First-principles data

monoclinic ZrO2 (P21/c, #14) by BLYP -> elastic tensor component C33 271 GPa, elastic tensor component C44 64.6 GPa, elastic tensor component C66 106 GPa
CoP3 (Im-3) by vdW-DF3-opt2 -> elastic tensor component C33 327 GPa, elastic tensor component C44 114 GPa, elastic tensor component C66 114 GPa
orthorhombic CeRhAs (Pnma, #62) by revTPSS -> elastic tensor component C33 231 GPa, elastic tensor component C44 56.9 GPa, elastic tensor component C66 50.4 GPa
NaVSi2O6 (C2/c) by MS2 -> elastic tensor component C33 281 GPa, elastic tensor component C44 66.5 GPa, elastic tensor component C66 87.0 GPa